Calculated properties

We ran r2SCAN+U on MgNi2IrO6 (space group R3) and found that its magnitude of the spin contribution to the nickel magnetic moment in the presence of SOC is 1.55 μ_B, its magnitude of the spin contribution to the iridium magnetic moment in the presence of SOC is 0.95 μ_B and its total ms (with SOC) is 1.15 μB per formula unit.
We ran r2SCAN+U on monoclinic Rb3Ba2PuO6 (space group C2/m, No. 12) and found that its magnitude of the spin contribution to the plutonium magnetic moment in the presence of SOC is 2.65 μ_B and its total ms (with SOC) is 2.84 μB per formula unit.
When Fr2Pd3US6 (space group Fmmm) is calculated with r2SCAN+rVV10, the magnitude of the spin contribution to the uranium magnetic moment in the presence of SOC is 1.67 μ_B and the total ms (with SOC) is 1.89 μB per formula unit.
When rhombohedral PaNpO4 (space group R-3m, No. 166) is calculated with r2SCAN+U, the magnitude of the spin contribution to the neptunium magnetic moment in the presence of SOC is 3.28 μ_B.
We ran r2SCAN meta-GGA on trigonal CoRhIO6 (space group P-31c, No. 163) and found that its magnitude of the spin contribution to the cobalt magnetic moment in the presence of SOC is 2.59 μ_B.
We ran r2SCAN meta-GGA on tetragonal WCrCo2 (space group P4/mmm, No. 123) and found that its magnitude of the spin contribution to the chromium magnetic moment in the presence of SOC is 1.48 μ_B.
When trigonal KCuHgF6 (space group P312, No. 149) is calculated with r2SCAN meta-GGA, the magnitude of the spin contribution to the copper magnetic moment in the presence of SOC is 1.21 μ_B and the total ms (with SOC) is 2.00 μB per formula unit.
When rhombohedral Na2TlPuBr6 (space group R3, No. 146) is calculated with r2SCAN+rVV10, the magnitude of the spin contribution to the plutonium magnetic moment in the presence of SOC is 4.64 μ_B and the total ms (with SOC) is 4.86 μB per formula unit.
When RbNpO2(CO3) (space group Pmn21) is calculated with r2SCAN+U, the magnitude of the spin contribution to the neptunium magnetic moment in the presence of SOC is 1.51 μ_B and the total ms (with SOC) is 1.93 μB per formula unit.
We ran r2SCAN+U+rVV10 on Ga2VI8 (space group C2/m) and found that its magnitude of the spin contribution to the vanadium magnetic moment in the presence of SOC is 2.67 μ_B.
When rhombohedral Ti6TaIn (space group R-3m, No. 166) is calculated with r2SCAN meta-GGA, the magnitude of the spin contribution to the tantalum magnetic moment in the presence of SOC is 0.51 μ_B and the total ms (with SOC) is 5.52 μB per formula unit.
We ran r2SCAN meta-GGA on monoclinic Y8CoSn2 (space group C2/m, No. 12) and found that its magnitude of the spin contribution to the cobalt magnetic moment in the presence of SOC is 0.89 μ_B.
When rhombohedral U2PS (space group R-3m, No. 166) is calculated with r2SCAN meta-GGA, the magnitude of the spin contribution to the uranium magnetic moment in the presence of SOC is 2.06 μ_B and the total ms (with SOC) is 4.88 μB per formula unit.
When monoclinic Tl2Mn(SeO4)2·6H2O (space group P21/c, No. 14) is calculated with r2SCAN+U, the magnitude of the spin contribution to the manganese magnetic moment in the presence of SOC is 4.27 μ_B and the total ms (with SOC) is 5.00 μB per formula unit.
When monoclinic Na3U2TaN6 (space group C2/m, No. 12) is calculated with r2SCAN meta-GGA, the magnitude of the spin contribution to the uranium magnetic moment in the presence of SOC is 0.82 μ_B.
When SrCuTeO5 (space group C2/c) is calculated with r2SCAN+U, the magnitude of the spin contribution to the copper magnetic moment in the presence of SOC is 0.70 μ_B.
We ran r2SCAN meta-GGA on tetragonal La2MnIr4As3 (space group P-4m2, No. 115) and found that its magnitude of the spin contribution to the manganese magnetic moment in the presence of SOC is 3.50 μ_B.
We ran r2SCAN+U on orthorhombic CaW2O(PO4)2 (space group Pnma, No. 62) and found that its magnitude of the spin contribution to the tungsten magnetic moment in the presence of SOC is 1.40 μ_B.
When trigonal KOsTeO6 (space group P312, No. 149) is calculated with r2SCAN meta-GGA, the magnitude of the spin contribution to the osmium magnetic moment in the presence of SOC is 1.24 μ_B.
We ran r2SCAN meta-GGA on cubic MnPtCuZn (space group F-43m, No. 216) and found that its magnitude of the spin contribution to the manganese magnetic moment in the presence of SOC is 3.97 μ_B.
When trigonal TaNb2Mn8Al (space group P3m1, No. 156) is calculated with r2SCAN meta-GGA, the magnitude of the spin contribution to the niobium magnetic moment in the presence of SOC is 0.20 μ_B and the magnitude of the spin contribution to the manganese magnetic moment in the presence of SOC is 2.74 μ_B.
When monoclinic NaPuCl5 (space group C2/c, No. 15) is calculated with r2SCAN+U, the magnitude of the spin contribution to the plutonium magnetic moment in the presence of SOC is 3.70 μ_B and the total ms (with SOC) is 3.85 μB per formula unit.
When trigonal HfVAt6 (space group P-31m, No. 162) is calculated with r2SCAN+rVV10, the magnitude of the spin contribution to the vanadium magnetic moment in the presence of SOC is 2.59 μ_B.
When rhombohedral ZnPt3O8 (space group R-3m, No. 166) is calculated with r2SCAN+rVV10, the magnitude of the spin contribution to the platinum magnetic moment in the presence of SOC is 0.17 μ_B and the total ms (with SOC) is 1.88 μB per formula unit.
We ran r2SCAN+rVV10 on monoclinic InNpBr4 (space group C2/c, No. 15) and found that its magnitude of the spin contribution to the neptunium magnetic moment in the presence of SOC is 3.60 μ_B and its total ms (with SOC) is 3.88 μB per formula unit.
When tetragonal TaV4Fe5 (space group P4/mmm, No. 123) is calculated with r2SCAN meta-GGA, the magnitude of the spin contribution to the tantalum magnetic moment in the presence of SOC is 0.19 μ_B, the magnitude of the spin contribution to the vanadium magnetic moment in the presence of SOC is 1.28 μ_B and the total ms (with SOC) is 4.64 μB per formula unit.
We ran r2SCAN+rVV10 on tetragonal Sr2Eu2Bi2O (space group I4/mmm, No. 139) and found that its magnitude of the spin contribution to the europium magnetic moment in the presence of SOC is 6.64 μ_B and its total ms (with SOC) is 13.97 μB per formula unit.
When orthorhombic Hf3Ti2Sn (space group Cmmm, No. 65) is calculated with r2SCAN meta-GGA, the magnitude of the spin contribution to the titanium magnetic moment in the presence of SOC is 0.85 μ_B.
When trigonal Ti3Fe8Pt (space group P3m1, No. 156) is calculated with r2SCAN meta-GGA, the magnitude of the spin contribution to the platinum magnetic moment in the presence of SOC is 0.35 μ_B and the total ms (with SOC) is 16.16 μB per formula unit.
When monoclinic Ra5CmO6 (space group C2/m, No. 12) is calculated with r2SCAN meta-GGA, the absolute local spin moment on curium including SOC is 6.27 μ_B.
When trigonal InCrTeO6 (space group P-31c, No. 163) is calculated with r2SCAN+U, the magnitude of the spin contribution to the chromium magnetic moment in the presence of SOC is 2.41 μ_B.
When orthorhombic CdNiSnO4 (space group Imma, No. 74) is calculated with r2SCAN+U, the magnitude of the spin contribution to the nickel magnetic moment in the presence of SOC is 1.70 μ_B.